When the gas-phase ligand exchange WOF4 + SiCl4 → WOClF3 + SiCl3F is calculated with ωB97X-D3(BJ), the ΔS‡ for the singlet path at 298 K and a pressure of 1 bar, referenced to separated reactants is -169.5 J/(mol K) and the zero-point part of the transition-state enthalpy, singlet route, relative to infinitely separated reactants is 1.9 kJ mol⁻¹.
We ran ωB97X-D3(BJ) on the gas-phase ligand exchange Ir(acac)(cod) + SiH(CH3)3 → IrH(cod) + Si(CH3)3(OC(CH3)(CHC(CH3)(O))) (acac: acetylacetonate, cod: 1,5-cyclooctadiene) and found that its ΔSTS (298 K, 1 bar, singlet, step 2 of 2, vs. separated reactants) is -194.1 J/(mol K) and its zero-point energy contribution to the transition-state enthalpy relative to the separated reactants (singlet pathway, step 2 of 2) is 5.0 kJ mol⁻¹.
When gas-phase ligand exchange between TaBr₅ and BCl₃ to form TaBr₄Cl and BBrCl₂ is calculated with ωB97X-D3(BJ), the ΔSTS (298 K, 1 bar, singlet, step 2 of 2, vs. separated reactants) is -169.4 J/(mol K) and the zero-point energy contribution to the transition-state enthalpy relative to the separated reactants (singlet pathway, step 2 of 2) is 0.4 kJ mol⁻¹.
When gas-phase ligand exchange between Ti(CH₃)Cl₃ and Al(C₂H₅)₃ to form Ti(C₂H₅)Cl₃ and Al(C₂H₅)₂(CH₃) is calculated with ωB97X-D3(BJ), the ΔSTS (298 K, 1 bar, singlet, step 2 of 2, vs. separated reactants) is -198.5 J/(mol K) and the zero-point energy contribution to the transition-state enthalpy relative to the separated reactants (singlet pathway, step 2 of 2) is 7.7 kJ mol⁻¹.